Computed values

r²SCAN+rVV10 predicts that HgF2 (Pnma) has a net magnetic moment μ of 0.00 μB/atom.
r²SCAN predicts that KTcCuH9 (P-6m2, no. 187) has a formation energy per atom of -0.09 eV atom⁻¹.
r²SCAN gives KTa(AsO4)2 (P-3m1, no. 164) a net magnetic moment μ of 0.00 μB/atom.
PET-OMat, harmonic, on a structure that the potential relaxed and DFT didn't gives U3O6F (C2/m, no. 12) a MLIP-predicted lowest ω_opt(Γ) (< 0 if imaginary) of 75 cm⁻¹, a MLIP highest zone-center phonon frequency without the non-analytical correction of 496 cm⁻¹, a lowest vibrational wavenumber among modes that double the unit cell (machine-learned force field, negative when imaginary) of 46 cm⁻¹, a largest imaginary phonon frequency from a machine-learning potential (given as negative, 0 if none) of 0 cm⁻¹, a MLIP maximum phonon frequency of 537 cm⁻¹ and a MLIP-predicted mean phonon wavenumber of 272 cm⁻¹.
r²SCAN gives CaAlF5 (Pnma, no. 62) a net magnetic moment μ of 0.00 μB/atom.
a learned potential, on a structure that the potential relaxed and DFT didn't predicts that Pt2SnSi (Pmn2_1, no. 31) has a V_MLIP (MLIP-relaxed geometry, not DFT-relaxed) of 16.77 Å^3/atom, a MLFF formation energy E_form of the MLFF-optimised structure without DFT re-optimisation of -0.588 eV atom⁻¹ and an energy relative to competing phases from a machine-learning potential, on a geometry optimized with the potential but not with DFT of 36 meV atom⁻¹.
r²SCAN gives SrRhIrSi2 (I-4m2) an atomic volume of 17.9 Å^3/atom.
HSE predicts that Ho2(BF4)3F3 (P6_3/mmc, no. 194) (remark: 4f moments left out) has a net magnetic moment μ of 0.00 μB/atom.
r²SCAN+U gives Ba2YMoO6 (C2/m, no. 12) a net magnetic moment μ of 0.10 μB/atom.
GGA-PBE predicts that Ti2O3 (P-4m2) has a formation energy per atom of -2.84 eV atom⁻¹. When Ti2O3 (β, R-3c) is measured, the formation enthalpy is -3.1526 eV/atom (298 K).
GGA-PBEsol gives LiGaH4 (I4_1/amd, no. 141) a net magnetic moment μ of 0.00 μB/atom.
r²SCAN gives K2HgO2 (I4/mmm, no. 139) a r2SCAN electronic dielectric constant of 2.98.
DD-r²SCANH gives K2ClF (R-3m, no. 166) a bandgap difference (lowest direct − fundamental, DD-r2SCANH) of 0.00 eV.
r²SCAN predicts that Na2CuHgF7 (Imma) has an atomic volume of 13.2 Å^3/atom.
r²SCAN+U predicts that CuMnF4 (P2/c, no. 13) has a highest magnetic moment on any atom of 4.12 μB, a Js of 0.58 T and an E(lowest non-FM order) − E(FM) of -90 meV per magnetic atom.
r²SCAN+rVV10 predicts that LiC8I (P3, no. 143) has a mass per unit volume of 2.94 g/cm^3 and a cohesive energy per atom of 6.72 eV atom⁻¹.